Computed values

Task: estimate the r²SCAN+rVV10 result for the reaction O-H* + Hf(NMe2)4 → O-Hf(NMe2)3* + HNMe2 (Hf(NMe2)4 = tetrakis(dimethylamido)hafnium) at a full inhibitor layer of FC6H4NH2 (bound by FC6H4NH2 + OH* → C6H5NF* + H2O; 3.3 per nm²), less one molecule per cell, on amorphous HfO2 surface bearing 6.7 OH groups per nm² (simulation cell cross-section 1.19 nm²) (remark: one patch of a glass that a learned potential made).
Answer: Bader charge of the reacting O atom at the transition state -1.38 e, Bader charge of the reacting H atom at the transition state 0.55 e, Bader charge of the reacting Hf atom at the transition state 2.43 e and Bader charge of the reacting N atom at the transition state -1.25 e

Q: What does r²SCAN+rVV10 give for the reaction O-H* + Y(MeCp)3 → O-Y(MeCp)2* + MeCpH (Y(MeCp)3 = tris(methylcyclopentadienyl)yttrium) at a full inhibitor layer of (dimethylamino)trimethylsilane (bound by SiMe3(NMe2) + H* → SiC3H9* + C2H7N; 2.8 per nm²), less one molecule per cell, on amorphous SiO2 surface bearing 4.1 OH groups per nm² (simulation cell cross-section 1.45 nm²) (remark: one patch of a glass that a learned potential made; the slab has a lower form)?
A: The Bader charge of the reacting O atom at the transition state is -1.52 e, the Bader charge of the reacting H atom at the transition state is 0.47 e, the Bader charge of the reacting Y atom at the transition state is 2.03 e and the Bader charge of the reacting C atom at the transition state is -0.21 e.